First-principles data

SevenNet-l3i5 (machine-learned potential) run on SnHgSTe (space group R3m) finished: atomic volume = 27.1 Å3/atom